DFT results

According to r2SCAN meta-GGA, YPtCrO6 (space group P-31c) has a resistivity times mean free path along worst axis of 93.5 ×10⁻¹⁶ Ω m² and a spin polarisation of current of 100 %. According to r2SCAN meta-GGA, RaMn2P2 (space group I4/mmm) has an electrons per atom (filled shells, Mn 3d) of 5.6, a band centre from the valence band top (filled shells, Mn 3d) of -2.94 eV, an electrons per atom (filled shells, P 3p) of 4.5 and a band centre from the valence band top (filled shells, P 3p) of -2.85 eV. According to r²SCAN shifted to the HSE06 gap, Li3Ba2NbN4 (space group C2/c) has an onset of direct absorption at 1 per μm of 3.58 eV, a theoretical onset above band gap of 0.16 eV, an onset of direct absorption at 10 per μm of 3.71 eV, a direct absorption at 589 nm of 0.00 per μm and an efficiency of an ideal solar cell 0.5 μm thick by direct absorption of 0.9 %. According to r²SCAN+rVV10, CaC8O4F4·4H2O (space group P21/m) has a hole mass (at 2° from a) of 6.2 m_e and a hole mass (at 2° from the normal to the ab plane) of 31 m_e. According to r2SCAN meta-GGA, WCo2Ir (space group Ama2) has a magnetic moment of 0.0 μB per atom. According to HSE06 hybrid DFT, Pt2RhIn (space group I-4m2) has a theoretical band gap of 0.0 eV. According to r2SCAN meta-GGA, La2Ir2Ag (space group Immm) has a colour CIELAB (L*) of 74, a colour CIELAB (a*) of 1, a colour CIELAB (b*) of 0.00 and a colour CIELAB (C*) of 1. According to r2SCAN meta-GGA, LuPdSn (space group P-62m) has a mean Bader charge (Lu) of 1.65 e, a mean Bader charge (Pd) of -1.37 e and a mean Bader charge (Sn) of -0.28 e.